We ran r²SCAN+rVV10 on the band of the rock of CH2 bonded to C and N (mixed with the rock of CH3 bonded to C; one mode per cell) at the reacting site after the step (O)2Hf(NEtMe)2* + H2O → (O)2Hf(NEtMe)(OH)* + HNEtMe (earlier: Hf(NEtMe)4 binds at O-H and loses NEtMe as HNEtMe, then the grafted group loses NEtMe as HNEtMe to another O-H) on amorphous SiO2 surface model (OH coverage = 4.1 nm⁻²) (1.5 nm² supercell) (remark: one small patch, and a learned potential made the glass; the product may have lower forms) and found that its relative weight of the specified vibration in the band is 46 %.